| Compound | Space group | Case | Theory | E_vac − E_CBM [eV] |
|---|---|---|---|---|
| InSbSe2 | R-3m, #166 | (10-10) facet, 12.0 Å thick | DFT (PBEsol) | 4.3 |